Simulation summary

formula & space group & case & method & remark & result \\
\hline
GaAs & - & C in an interstitial position ($\mathrm{C_{i}}$), charge +1, spin 1/2, about C2v symmetry, nucleus: As with 4 Ga at 2.36 to 2.48 Å, 3.53 Å from the atom with the most spin, mean of 2 alike & PBEsol on HSE06 geometries & the isotropic part lacks core polarization; in a test radical the isotropic part was over 25% off the all-electron value & ⁷⁵As isotropic hyperfine coupling constant a$_{iso}$ 43.3 MHz; ⁷⁵As anisotropic HFCC (A∥ − A$_{iso}$)/2 10.3 MHz \\
Zn in place of one Si atom 3.1 Å below the Si-terminated C54-TiSi2(111) surface & - & axes a < b < c & r2SCAN+rVV10 on rescaled rev-vdW-DF2 geometries & the same calculation in rev-vdW-DF2 missed its lab check on pure metals; the clean surface is partly reconstructed & substitution energy E$_{sub}$ (Zn on the Si site, elemental solid reference states) 0.73 eV; solute segregation energy (zero at the corresponding site 4.4 Å deep, negative where this site is more stable) -0.13 eV \\
ordered Hf$_{0.5}$Zr$_{0.5}$O$_{2}$ & Pc & La dopant on a Zr site ($\mathrm{La_{Zr}}$), polar orthorhombic phase, Hf and Zr in alternate (001) planes, charge 0, spin 1/2, about C1 symmetry, nucleus: Zr with 7 O at 2.02 to 2.28 Å, 2.12 Å from the atom with the most spin & r2SCAN on HSE06 geometries & a lower, rearranged state exists; the isotropic part is numerically unsure by about 3 MHz; the isotropic part lacks core polarization; in a test radical the isotropic part was over 25% off the all-electron value & ⁹¹Zr isotropic hyperfine coupling constant 12.9 MHz \\
three-pulse thermal ALD process for Al$_{3}$Ta with TaF$_{5}$ first, AlI$_{3}$ second and H$_{2}$ third on Al-terminated Al$_{3}$Ta(110) & - & doses: 10 Pa for 2 s then 100 Pa for 10 s then 100 Pa for 10 s, with 5 s purges & a mean-field microkinetic model on rev-vdW-DF2 (worse than guessing on published processes) & this model missed its lab check; self-limited growth, off the film's composition & net Al deposition per ALD cycle at 300 °C 0.045 atoms/nm²; net Ta deposition per ALD cycle at 300 °C 2.1 atoms/nm² \\
amorphous HfO$_{2}$ with 6.7 OH per 100 Å² of surface & - & MoO2Cl2 adsorbed on a full inhibitor layer of butanethiol (bound by BuSH + OH* → C4H9S* + H2O; 3.3 per nm²), in-plane cell area 1.19 nm² & HSE06-D3(BJ)//r2SCAN+rVV10 & not checked against measurements; includes a rearrangement of the surface; one patch of a glass that a learned potential made & energy change on adsorption of the intact molecule (negative if bound) -1.39 eV \\
F-passivated 2×1 Si(100) surface with each dimer atom capped by a single F & - & one impact of a neutral 50 eV Ar atom, incident along the normal, on a line that passes 1.31 Å from Si 2.5 Å below the top and 0.63 Å from Si 3.9 Å below the top, slab at 0 K, depths below the host's highest atom, negative above it & r2SCAN molecular dynamics & one trajectory, not a mean & projectile kinetic energy at 26.2 fs 47.44 eV; projectile kinetic energy at 30.5 fs 44.76 eV; projectile kinetic energy at 48 fs 13.98 eV; projectile kinetic energy at 56 fs 2.61 eV; projectile kinetic energy at 221 fs 0.91 eV; projectile kinetic energy at 326 fs 0.97 eV \\
gas-phase reaction SiH3(NsBu2) + NH3 → SiH2(NH2)(NsBu2) + H2 & - & - & transition-state theory on ωB97M(2)//PBE0-D3(BJ) & not checked against measurements; the barrier from the reactants' complex may be much higher & log10 of the pseudo-first-order rate coefficient (s⁻¹) at 200 °C under 100 Pa of the co-reactant -16.1; log10 of the pseudo-first-order rate coefficient (s⁻¹) at 300 °C under 100 Pa of the co-reactant -13.0; log10 of the pseudo-first-order rate coefficient (s⁻¹) at 400 °C under 100 Pa of the co-reactant -10.8 \\
gas-phase reaction Hf(NEt2)(OMe)3 → Hf(NHEt)(OMe)3 + C2H4 & - & - & CCSD(T)//PBE0-D3(BJ) & not checked against measurements & Δ‡H at 298 K (one step) 273.5 kJ/mol \\
hydroxylated bixbyite In$_{2}$O$_{3}$(111) surface with a bridging OH density of 3.4 nm⁻² & - & reaction O-H* + O-Sn(NMe2)3* → (O)2Sn(NMe2)2* + HNMe2 (later ligand exchange; following O-H* + Sn(NMe2)4 → O-Sn(NMe2)3* + HNMe2; the grafted Sn is bonded to one O of the surface), in-plane supercell area 1.78 nm² & rev-vdW-DF2//r2SCAN+rVV10 & r2SCAN+rVV10 missed its lab check on barriers; a higher saddle may lie on the way; the saddle covers only a later part of the step & activation energy E$_{a}$ 0.81 eV; reverse barrier from the adsorbed products -0.01 eV \\
zinc-blende GaSb & F-43m & - & DFT-r2SCAN & - & isotropic on-site force constant of Ga 7.9 eV/Å² \\
the reaction RuCp2* → Ru(Cp)* + (Cp)* on Ru(0001) precovered with 7.5 H per nm² & - & 1.59 nm² cell & rev-vdW-DF2 & this method missed its lab check on clean surfaces' barriers; DFT didn't follow the whole path; the clean surface's value is doubtful & E$_{TS}$(covered) − E$_{TS}$(clean), both relative to the gas phase 0.33 eV \\
amorphous SiO$_{2}$ with 4.1 OH per 100 Å² of surface & - & (cyclopentadienyl)indium adsorbed, in-plane cell area 1.45 nm² & HSE06-D3(BJ)//r2SCAN+rVV10 & not checked against measurements; one patch of a glass that a learned potential made; the reference surface relaxed to a lower form; the slab has a lower form & energy change on adsorption of the intact molecule (negative if bound) -0.94 eV \\
bare Co(0001) surface & - & reaction MoCl5 → MoCl4* + Cl* at a full inhibitor layer of acetylacetone (enol) (bound by Hacac → C5H7O2* + ½ H2; 2.7 per nm²), cell footprint 1.47 nm², gas pressure set to 10 Pa & transition-state theory on optB88-vdW//r2SCAN+rVV10 & not checked against measurements; a product has no bond to the surface, and might desorb; each molecule is taken to wait as the bound ion; from a constrained structure, not a true saddle; the adsorbed precursor is ionized, so this holds only at about one per cell; the product can fall back, so it assumes a further step that takes 1 s; the top may be a constrained point on the way into the layer; with estimated vibrations & log10 of the net rate per site in s⁻¹ at 250 °C, ignoring competing reactions -4.8; log10 of the net rate per site in s⁻¹ at 400 °C, ignoring competing reactions -5.1; log10 of the net rate per site in s⁻¹ at 550 °C, ignoring competing reactions -6.7 \\
substrate-free ZrO$_{2}$ film 8 cation layers thick, cut parallel to the (100) plane of the tetragonal P42/nmc crystal & - & indexed with a = 3.6 Å, b = 3.6 Å, c = 5.2 Å, coverage of 3 H$_{2}$O per 37 Å² on each surface & LDA on r2SCAN+rVV10 geometries & the same calculation in r2SCAN+rVV10 missed its lab check; rough, as the bare film leaves this phase & total-energy change on adsorption per H$_{2}$O added to the pristine slab (negative if stabilizing) -1.498 eV \\
I atom loss from gaseous AsH$_{2}$I to form AsH$_{2}$ & - & - & CCSD(T)//ωB97X-D3(BJ) & not checked against measurements & BDE at 0 K 1.97 eV \\
OH-covered Cu$_{2}$O(100) (5.6 bridging OH per nm²), a model for native Cu oxide & - & reaction [C4H9S]* + Ru(EtCp)2 → EtCp* + [C4H9S]Ru(EtCp) (Ru(EtCp)2 = bis(ethylcyclopentadienyl)ruthenium) at a full inhibitor layer of butanethiol (bound by BuSH + OH* → C4H9S* + H2O; 5.6 per nm²), cell footprint 1.43 nm², gas pressure set to 10 Pa & transition-state theory on r2SCAN+rVV10 & not checked against measurements; a surface atom is drawn up, over an unknown barrier; an inhibitor lifts off the surface, over an unknown barrier; from a constrained structure, not a true saddle; with estimated vibrations & log10 of the reaction probability at 250 °C -59.1 \\
monolayer WS2 & - & etch step ClF3(g) → ClF2 (near the surface, with no covalent bond to it) + F (on 1 S), where the ClF2 is held as an anion (ClF3 breaking its Cl-F bond), A$_{cell}$ = 1.39 nm² & transition-state theory on RPBE//r2SCAN+rVV10 & not checked against measurements & log base 10 of the number of barrier crossings per second per open site from the gas at 25 °C and 1 Torr -2.6; log base 10 of the number of barrier crossings per second per open site from the gas at 250 °C and 1 Torr -0.5; log base 10 of the number of barrier crossings per second per open site from the gas at 600 °C and 1 Torr 0.8 \\
hybrid organosilica glass (SiCOH) with CH$_{2}$ substituted for one in four bridging oxygens (simulation cell Si$_{32}$C$_{16}$O$_{48}$H$_{32}$) & - & one Kr atom, geometry: transition state, site: bottleneck of one cell, ring atoms: 10 Si, 3 C, 7 O, center to nearest atom of undisturbed glass: 1.6 Å, closest contact: Kr–H 2.42 Å & r2SCAN+rVV10 & the glass is a bond-switching model & Bader effective charge of krypton 0.01 e; Δr$_{max}$ of the host atoms 1.29 Å; strain energy of the glass network 0.89 eV \\
wurtzite AlN with Zn on 25% of the cation sites and Zr on 25% of the cation sites & - & stress-free, one quasi-random Al24Zn12Zr12N48 cell, single domain & r2SCAN+rVV10 & not checked against measurements & elastic constant C$_{11}$ 276 GPa; elastic constant C$_{12}$ 142 GPa; elastic constant C$_{13}$ 126 GPa; elastic constant C$_{33}$ 209 GPa; elastic constant C$_{44}$ 84 GPa \\
gas-phase abstraction Pt(CH3)2(cod) + CH3 → Pt(cyclo[CH2CH2CHCHCH2CHCHCH])(CH3)2 + CH4 & - & cod: 1,5-cyclooctadiene & PBE0-D3(BJ)//ωB97X-D3(BJ) & the same calculation in ωB97M-V missed its lab check on activation energies & ΔH‡ (298 K, doublet path, vs. separated reactants) 17.5 kJ/mol \\
alpha-Ga2O3 & R-3c & P on O's site, charge -1, no free-carrier scattering, averaged over directions & PBEsol (partly with r2SCAN force constants) + T-matrix and Boltzmann transport & the same calculation in r2SCAN missed its lab check on dopants that give free carriers; the defect's scattering is probably a little low & threshold defect concentration (10% decrease in lattice thermal conductivity κ$_{lat}$, 300 K) 3.7e+19 cm⁻³; threshold defect concentration (50% decrease in lattice thermal conductivity κ$_{lat}$, 300 K) 6.6e+20 cm⁻³ \\
AlClF$_{2}$(ads) → AlF$_{2}$(ads) + Cl(ads) on Al-terminated Al$_{3}$Ti(110) & - & - & optB88-vdW//rev-vdW-DF2 & the same calculation in rev-vdW-DF2 missed its lab check & activation barrier relative to the adsorbed reactant 0.45 eV; E$_{a}$,app (from the gas-phase reactant) -1.75 eV \\
reaction Rh(C2H4)2Cp(g) + 5/4 (CH3)3CNH2(g) → Rh(s) + 51/8 C2H4(g) + 5/4 HCN(g) & - & - & rev-vdW-DF2 & this method missed its lab check, putting depositions too far uphill & reaction energy from total electronic energies 5.38 eV; Gibbs free energy of reaction at 200 °C and 1 bar partial pressure of each gas 0.69 eV; Gibbs free energy of reaction at 300 °C and 1 bar partial pressure of each gas -0.18 eV; Gibbs free energy of reaction at 400 °C and 1 bar partial pressure of each gas -1.04 eV \\
interstitial F solute at the (110) twin interface in NiSi with the MnP structure & - & solute coverage of 1.47 nm⁻² & r2SCAN + Landauer transport & this method missed its lab check on pure metals' clean boundaries & change in specific resistance relative to the clean grain boundary 0.45 fΩ m²; resistance-area product 1.62 fΩ m²; mean electron reflection probability 49.5 %; area-normalized Landauer conductance 0.3056 ×10¹⁵ S/m² \\